{"compound": "InGaZnO₄ quenched into the amorphous state at 3 K ps⁻¹", "system": "Ga atom (bonded to 5 O; 3.08 Å from the defect) at an O vacancy (charge 0; the missing O was bonded to 3 In and 1 Zn; nearest metals In at 1.4 Å, In at 2.0 Å, In at 2.7 Å, Zn at 2.7 Å and Ga at 3.1 Å)", "method": "HSE06 on r2SCAN geometries", "remark": "such values missed their lab check; a learned potential made the glass; it may ionize in a larger cell", "⁷¹Ga quadrupole coupling constant (C_Q) [MHz]": 21.7}